DFT results

We ran GGA-PBE on a neutral missing Al atom (6-fold site) in Al3Pt2 (P-3m1) (45-atom cell, Al-rich) (remark: doubtful) and found that its energy of formation is 2.1 eV.